First-principles data

211 MAX phase Ti2AlC, cobalt replacing titanium (CoTi), 1/16 substitution by PET-OMat-S (machine-learned potential) → substitutional energy 1.92 eV
MgGeN2 (I-42d), S substituting for N, 1 in 20 by AM05 (remark: doubtful: it includes the strain energy of another functional's geometry) → substitutional energy 2.28 eV